DFT results

Compound & Case & Method & Remark & Result \\
\hline
hafnon (HfSiO$_4$) & nearest-neighbor V$_{\mathrm{O}}$–V$_{\mathrm{Hf}}$ pair, charge -3, spin 1/2, about Cs symmetry, nucleus: Si with 3 O at 1.63 Å, with the most spin & HSE06 & the isotropic part lacks core polarization & eigenvalue of A(²⁹Si) closest to zero -791 MHz; ²⁹Si principal hyperfine coupling constant (intermediate in magnitude) -792 MHz; ²⁹Si A-tensor eigenvalue of greatest magnitude -951 MHz \\
graphite(0001) & one impact of a neutral 14 eV Ar atom, incident at 45° from the normal, on a line that passes 1.90 Å from C at the top and 0.92 Å from C at the top, slab at 0 K & r²SCAN molecular dynamics & not checked against measurements; one trajectory, not a mean & substrate broken-bond count (final state) 0.00 \\